We ran HSE06 on SrHgCu2As2 [P-3m1] and found that its average volume per atom is 20 Å3/atom.
When In₂AlP₂As [P3̄m1] is calculated with HSE06, the B0 is 88 GPa.
We ran HSE12s on HfTaNiSi₃ [Amm2] and found that its frequency of the lowest Γ-point optical mode (negative values denote imaginary frequencies) is 119.7 1/cm.
When ScBiO₂I₂ [P4mm] is calculated with HSE06+D3(BJ), the average volume per atom is 22 Å3/atom.
When Cu₂NiSiO₄ [P2/m] (-1.6% strain applied along the [001] axis) is calculated with PBEsol, the frequency of the lowest Γ-point optical mode (negative values denote imaginary frequencies) is 83.07 1/cm.
When ordered Sn₀.₂₅Ge₀.₇₅Se [Cm] is calculated with LDA, the B0 is 22 GPa.
We ran PBEsol on Sc2AlIn [Fm-3m] and found that its E_form is -0.5 eV atom⁻¹.
We ran HISS on Sr2SiSe5 [Cm] (on the lattice of Ba2SiSe5) and found that its calculated electronic band gap is 2.4 eV.
In the lab, AgAlS2 (chalcopyrite, I-42d) at ambient pressure shows a band gap of 3.13 eV. We ran r²SCANh on AgAlS₂ [P4̄m2] (1.5 GPa) and found that its calculated electronic band gap is 2.8 eV.
When ordered AgZnAl₀.₅In₀.₅Se₃ [P1] is calculated with PET-MAD-S 1.6 (machine-learned potential), the average volume per atom is 25 Å3/atom.
We ran HSE06 on ordered Hf₀.₅Ti₁.₅SiC₃ [P3m1] (+1.5% (0001) biaxial strain) and found that its calculated smallest direct gap is 1.642 eV.
When CdNb2O6 [C2/m] is calculated with AM05+U, the direction-averaged hole mass mh (harmonic mean) is 1.211 mₑ.
We ran BEEF-vdW on KLaSn₂O₆ [Imm2] (cell parameters taken from KLaTi₂O₆) and found that its calculated smallest direct gap is 2.781 eV.
We ran r²SCAN on emplectite (CuBiS₂) and found that its longest center-to-vertex distance in the S coordination polyhedron is 2.568 Å.
As measured, CsYZnSe3 (Cmcm) has a band gap of 2.41 eV (orthorhombic, single crystal, (010) face). We ran HSE06 on CsYZnSe₃ [Cmcm] and found that its calculated electronic band gap is 3.1 eV.
When LaSbO4 [I41/a] is calculated with RPA@r²SCAN, the E_form is -2.5 eV atom⁻¹.
We ran HSE06 on Sr2Ru2NiIrAs4 [C222] (-3.6% biaxial strain in the (010) plane) and found that its DOS near EF (about ±0.2 eV) is 0.297 states/eV per atom, its E(ε) − E(0) is 32.07 meV/atom and its average in-plane normal stress (+ tensile, − compressive) is -7.788 GPa.
We ran HSE06 on Ta2NbWMo2 [Cmmm] and found that its DOS near EF (about ±0.2 eV) is 0.601 states/eV per atom.
When ordered In₀.₂₅Ga₀.₇₅P [Pm] is calculated with r²SCAN+SOC, the calculated electronic band gap is 1.4 eV.
We ran HSE06 on Mg₃Zn₄Te₇ [R3m] and found that its calculated smallest direct gap is 2.295 eV and its direction-averaged hole mass mh (harmonic mean) is 0.447 mₑ.
When ZrPtPdMg [F-43m] is calculated with SevenNet-0 (machine-learned potential), the frequency of the lowest Γ-point optical mode (negative values denote imaginary frequencies) is 54.90 1/cm.
When IrAgSn₄ [P4/mmm] is calculated with SCAN, the DOS near EF (about ±0.2 eV) is 0.355 states/eV per atom.
We ran PBEsol on ordered Ga₀.₈Al₀.₂As [I4̄] and found that its average electron effective mass is 0.04 mₑ.
We ran HSE06 on LiAlI₄ [I4̄] (remark: doubtful) and found that its average electron effective mass is 0.51 mₑ.
When Zr4AsN2S [P-6m2] is calculated with MACE-MPA-0 (machine-learned potential), the arithmetic mean of the Voigt and Reuss shear moduli is 82.30 GPa, the Young's modulus (Voigt–Reuss–Hill average) is 208.6 GPa, the elastic stiffness coefficient c11 is 235.3 GPa, the elastic stiffness coefficient c12 is 89.80 GPa, the elastic stiffness coefficient c13 is 108.5 GPa and the elastic stiffness coefficient c33 is 268.8 GPa.
We ran rev-vdW-DF2 on Y2CuNi [P4/mmm] and found that its average volume per atom is 20 Å3/atom.
We ran TPSS on NiRhAl₃ [Cmcm] (remark: doubtful: it includes the strain energy of another functional's geometry) and found that its E_form is -0.7 eV atom⁻¹.
When LuSbS [I4/mmm] (cell parameters taken from LuSbSe) is calculated with mBEEF, the DOS near EF (about ±0.2 eV) is 0.057 states/eV per atom.
We ran PBEsol on K2LiScI2Br4 [I4/m] (-1.5% biaxial strain in the (110) plane) and found that its average volume per atom is 30 Å3/atom.
We ran PBEsol+SOC on Y2Ni2Al [Immm] (on the lattice of Er2Ni2Al) and found that its calculated electronic band gap is 0.0 eV.
We ran r²SCAN on AsNbO₄ [I4₁/a] and found that its average volume per atom is 11 Å3/atom.
We ran rev-vdW-DF2 on MgCd2Ir2Ag [I4mm] and found that its DOS near EF (about ±0.4 eV) is 0.501 states/eV per atom.